Simulation summary

diarsenic trisulfide, atomically thin sheet, uniaxial strain ε$_{yy}$ = -1%, y in-plane and ⊥ shortest lattice vector
functional: PBEsol
calculated band gap E$_g$: 1.91 eV

trigonal HfSi$_3$C$_4$ (P3m1), under 5 GPa
functional: GFN1-xTB (tight binding)
calculated band gap E$_g$: 1.02 eV

ZnO (P42/mnm), +0.5% biaxial strain in the (001) plane
functional: HSE06@PBE
calculated band gap E$_g$: 2.45 eV
expt.: unstrained ZnO (wurtzite, P63mc): band gap 3.37 eV

rhombohedral InSbSe$_2$Te (R3m)
functional: HSE06@PBE
calculated band gap E$_g$: 0.49 eV